DFT results

r2SCAN+rVV10 run on monoclinic Hf₃Se₁₀Ta₂ [C2/m, no. 12], isolated sheet, 1 layer (remark: doubtful: it includes the strain energy of another functional's geometry) finished: formation energy = -1.2 eV/atom
DFT (PBEsol) run on monoclinic GePd₃PtSi₂SnZr₄ [Cm, no. 8] finished: formation energy = -0.9 eV/atom
rev-vdW-DF2 run on monoclinic OSSb₂Se [C2/m, no. 12] finished: formation energy = -0.7 eV/atom
DFT-LDA run on orthorhombic AsBa₂BiCd [Cmc2₁, no. 36] (remark: doubtful: it includes the strain energy of another functional's geometry) finished: formation energy = -1.0 eV/atom
DFT (r2SCAN) run on orthorhombic Ca₅HfO₈Sr [Immm, no. 71] finished: formation energy = -3.4 eV/atom
DFT-LDA run on monoclinic Br₃ClF₂SnTl₂ [Cm, no. 8] (remark: doubtful: it includes the strain energy of another functional's geometry) finished: formation energy = -1.6 eV/atom
DFT (r2SCAN) run on Mg2Hg2SeTe3 [Pm] finished: formation energy = -0.7 eV/atom
DFT (PBEsol) run on ScBi3Se6 [P21/m] finished: formation energy = -0.6 eV/atom
WC run on orthorhombic Ag₂GeS₂Te [Cmc2₁, no. 36] (remark: doubtful: it includes the strain energy of another functional's geometry) finished: formation energy = -0.1 eV/atom
mBEEF run on orthorhombic HfSi₈TiZr₂ [Amm2, no. 38] (remark: doubtful: it includes the strain energy of another functional's geometry) finished: formation energy = -0.5 eV/atom
SevenNet-l3i5 (machine-learned potential) run on monoclinic AlCl₆Co [C2, no. 5] (remark: doubtful: it includes the strain energy of another functional's geometry) finished: formation energy = -1.0 eV/atom
SCAN run on monoclinic Hf₂N₂V [C2/m, no. 12] (remark: doubtful: it includes the strain energy of another functional's geometry) finished: formation energy = -1.6 eV/atom
MACE-MPA-0 (machine-learned potential) run on Cs2AgAuBr5Cl [Fmm2] finished: formation energy = -1.1 eV/atom
DFT (r2SCAN) run on tetragonal ordered La₄As₂.₅P₀.₅ [I-4, no. 82] finished: formation energy = -1.5 eV/atom
DFT (PBEsol) run on monoclinic ordered Zr₀.₈Ti₀.₂O [C2/m, no. 12] finished: formation energy = -2.6 eV/atom
DFT (PBEsol) run on tetragonal AuCsS₂ [P4/mbm, no. 127] finished: formation energy = -0.6 eV/atom